DFT results

BeWO4 (F-43m)
functional: DFT (LDA)
electron effective mass m*: 2.56 m0

ordered Ga$_{0.5}$Al$_{0.5}$P (No. 160)
functional: DFT (LDA)
electron effective mass m*: 0.33 m0